First-principles data

With HSE06, we obtain for Ta$_{5}$Cu(1 1 0) (C2/m, monoclinic) (9.6 Å thick layer) (remark: doubtful: it includes the strain energy of another functional's geometry) a surface energy of 2.8 J/m2.
With optB88-vdW, we obtain for Cd$_{3}$ZnS$_{3}$Se(0 1 0) (Cm, monoclinic) (4.1 Å thick layer) (remark: doubtful: it includes the strain energy of another functional's geometry) a surface energy of 0.4 J/m2.
Calculations on Mg$_{2}$Zn$_{3}$Ga$_{4}$(1 1 0) (Fmmm, orthorhombic) (8.8 Å thick layer) with BEEF-vdW (remark: doubtful: it includes the strain energy of another functional's geometry) yield a surface energy of 0.6 J/m2.
With SevenNet-l3i5+D3(BJ) (machine-learned potential), we obtain for MgCd$_{2}$ZnS$_{4}$(11$\bar{2}$0) (R3m, rhombohedral) (6.0 Å thick layer) a surface energy of 0.6 J/m2.
Calculations on SrRh$_{2}$Ga$_{2}$(1 0 0) (I4/mmm, tetragonal) (6.5 Å thick layer) with HISS+SOC (remark: doubtful: it includes the strain energy of another functional's geometry) yield a surface energy of 1.4 J/m2.
With PBEsol, we obtain for KNaGdTaO$_{5}$(1 0 0) (P4/nmm, tetragonal) (5.6 Å thick layer) a surface energy of 0.7 J/m2.
With PET-MAD-S 1.6 (machine-learned potential), we obtain for Mg$_{4}$GaSn$_{5}$(1 1 0) (P4/mmm, tetragonal) (4.7 Å thick layer) a surface energy of 0.5 J/m2.
With r2SCAN, we obtain for the (010) surface of Cd4S3Te (Cm) (6.4 Å film) a surface energy of 0.4 J/m2.
With HSE06, we obtain for the (100) surface of CaPt2GeSi (P4/nmm) (8.5 Å film) (remark: doubtful: it includes the strain energy of another functional's geometry) a surface energy of 1.0 J/m2.
With PET-OMat-S (machine-learned potential), we obtain for the (10-10) surface of La2Pd3Zn6 (P-62m) (19.8 Å film) a surface energy of 0.9 J/m2.
With MACE-MPA-0 (machine-learned potential), we obtain for Co$_{5}$Ga$_{4}$Al(1 0 1) (P4/mmm, tetragonal) (5.6 Å thick layer) a surface energy of 2.2 J/m2.
Calculations on NiSn(10$\bar{1}$1) (P6/mmm, hexagonal) (8.3 Å thick layer) with HISS (remark: doubtful: it includes the strain energy of another functional's geometry) yield a surface energy of 1.4 J/m2.
With HSE12+SOC, we obtain for ZrPtPdIn(1 1 0) (F$\bar{4}$3m, cubic) (9.3 Å thick layer) (remark: doubtful: it includes the strain energy of another functional's geometry) a surface energy of 1.5 J/m2.
With PBEsol, we obtain for In$_{2}$PSb(0 1 0) (P2$_{1}$/m, monoclinic) (5.5 Å thick layer) a surface energy of 0.5 J/m2.
With MACE-MPA-0 (machine-learned potential), we obtain for the (100) surface of USbTe (P4/nmm) (6.4 Å film) a surface energy of 0.9 J/m2.
Calculations on full-Heusler VCo$_{2}$Ga(1 1 0) (8.0 Å thick layer) with LDA (remark: doubtful: it includes the strain energy of another functional's geometry) yield a surface energy of 2.3 J/m2.
With HSE06, we obtain for MgSc$_{3}$In$_{2}$(10$\bar{1}$0) (P$\bar{3}$m1, trigonal) (8.6 Å thick layer) (remark: doubtful: it includes the strain energy of another functional's geometry) a surface energy of 1.2 J/m2.
Calculations on Cs$_{2}$PdAuO$_{4}$(0 1 0) (Amm2, orthorhombic) (5.2 Å thick layer) with HSE06 (remark: doubtful: it includes the strain energy of another functional's geometry) yield a surface energy of 0.1 J/m2.
Calculations on the (10-10) surface of In2AlN3 (P-3m1) (10.9 Å film) with r2SCAN yield a surface energy of 2.2 J/m2.
Calculations on the (001) surface of SnNb2O6 (C2/c) (8.3 Å film) with PET-OMAD-S (machine-learned potential) yield a surface energy of 0.7 J/m2.
With r2SCAN, we obtain for La$_{3}$Rh$_{2}$NiSn$_{3}$(10$\bar{1}$0) (P$\bar{6}$2m, hexagonal) (6.5 Å thick layer) a surface energy of 1.1 J/m2.
With HSE06, we obtain for Ti$_{3}$MoC$_{3}$N(11$\bar{2}$0) (R3m, rhombohedral) (4.5 Å thick layer) (remark: doubtful: it includes the strain energy of another functional's geometry) a surface energy of 3.5 J/m2.
Calculations on the (10-11) surface of ScHf2Zr4 (R-3m) (8.2 Å film) with r2SCAN yield a surface energy of 1.8 J/m2.
Calculations on the (110) surface of Ta2Co2AlSb (I-42d) (4.1 Å film) with r2SCAN+rVV10 (remark: doubtful: it includes the strain energy of another functional's geometry) yield a surface energy of 2.6 J/m2.